DFT results

Formula & Space group & Case & Theory & Remark & Result \\
\hline
hexagonal titanium monoaluminide & P$\bar{6}$m2 & (0001) biaxial strain, ε$_{∥}$ = +2%, ε$_{⊥}$ = 0 & EAM (force field) & without LO-TO splitting & top optical phonon 387 cm-1 \\
face-centered cubic gold & - & - & r²SCAN & - & density of states within about 0.2 eV of the Fermi level 0.269 states/eV per atom; mean Fermi velocity 14.13 10⁵ m/s \\